compound; case; functional; remark; result
CH3 adsorbed on Al-terminated θ-CuAl2(001) precovered with 8.2 CH3 per nm²; in-plane cell area 1.46 nm²; rev-vdW-DF2; "the surface itself rearranges; the layer rearranges into a higher form than its reference, and a lower one may exist"; "shortest adsorbate-to-substrate C–Al bond distance 2.00 Å; maximum C–H bond distance in the adsorbate 1.10 Å"
CH2CHCH adsorbed on Al-terminated RuAl(100); -; rev-vdW-DF2; -; "shortest adsorbate-to-substrate C–Al bond distance 2.07 Å; r(C–H) within the adsorbate 1.10 Å; longest carbon-carbon bond length in the adsorbate 1.47 Å"
ring-C6 adsorbed on Al-terminated γ-TiAl(110); ring-C6: a ring of bare carbon atoms; rev-vdW-DF2; the surface itself rearranges; "shortest adsorbate-to-substrate C–Al bond distance 1.94 Å; shortest adsorbate-to-substrate C–Ti bond distance 2.17 Å; longest carbon-carbon bond length in the adsorbate 1.49 Å"
adsorbed CH3CNCH3 on Al/Sc-terminated Al3Sc(111); -; rev-vdW-DF2; -; "shortest adsorbate-to-substrate C–Al bond distance 2.01 Å; shortest adsorbate-to-substrate C–Sc bond distance 2.45 Å; shortest adsorbate-to-substrate N–Al bond distance 1.98 Å; shortest adsorbate-to-substrate N–Sc bond distance 2.37 Å; C–C bond distance in the adsorbate 1.51 Å; maximum C–N bond distance in the adsorbate 1.47 Å"
chd adsorbed on Al-terminated Al3Ti(110); chd: 1,3-cyclohexadiene; rev-vdW-DF2; -; "shortest adsorbate-to-substrate C–Al bond distance 2.18 Å; longest carbon-carbon bond length in the adsorbate 1.55 Å"
CH3 adsorbed on bare NiAl(110); coverage 1.08 per nm², intact; RPBE; -; shortest C(adsorbate)-Al(surface) bond length 2.20 Å